First-principles data

We ran r2SCAN meta-GGA on monoclinic Pd-Ag-Zn compound Pd₄Ag₃Zn₂ (C2/m, monoclinic) and found that its absorption cross section per particle volume (C_abs/V) for a small sphere immersed in water, 400 to 700 nm is 23 μm²/μm³ and its absorption cross section per particle volume (C_abs/V) for a small sphere immersed in water, 700 to 1350 nm is 5.7 μm²/μm³.